With PET-OMat-S (machine-learned potential), we obtain for L12 scandium trialuminide (+1.5% (001) biaxial strain, out-of-plane dimension fixed) a lowest optical phonon at the zone centre (negative if imaginary) of 213.8 cm⁻¹.
With PBE+D3(BJ), we obtain for α-anhydrous magnesium chloride (space group R-3m) (biaxially strained by +3% in the (0001) plane) a lowest optical phonon at the zone centre (negative if imaginary) of 152.7 cm⁻¹ and a mean electronic relative permittivity of 2.833.
Calculations on Bi2ScLiO7 (space group C2) with LDA yield a lowest optical phonon at the zone centre (negative if imaginary) of 42.76 cm⁻¹.
Calculations on Ga6NAs5 (space group P3m1) with MACE-MPA-0+D3(BJ) (machine-learned potential) yield a lowest optical phonon at the zone centre (negative if imaginary) of 35.19 cm⁻¹.
With PBE, we obtain for ordered SnS0.5Te0.5 (space group P4/mmm) (at a pressure of 1 GPa) a lowest optical phonon at the zone centre (negative if imaginary) of -112.9 cm⁻¹.
With MACE-MPA-0 (machine-learned potential), we obtain for W2SnSiO8 (space group Imm2) a lowest optical phonon at the zone centre (negative if imaginary) of 91.80 cm⁻¹.
With PET-OMat-S+D3(BJ) (machine-learned potential), we obtain for TiSiC2 (space group R3m) (+1.5% (0001) biaxial strain, out-of-plane dimension fixed) a lowest optical phonon at the zone centre (negative if imaginary) of 154.7 cm⁻¹.
Calculations on NiRu2 (space group C2/m) with MACE-MPA-0 (machine-learned potential) yield a lowest optical phonon at the zone centre (negative if imaginary) of 118.7 cm⁻¹.